We ran r2SCAN+rVV10 on the reaction EtI → I* + C2H5* (EtI = iodoethane) on bare Mo(110) surface (1.12 nm² supercell) and found that its C–I separation at the saddle point for the bond that breaks is 2.59 Å and its minimum possible magnitude of the transition state's imaginary frequency is 206 cm^-1.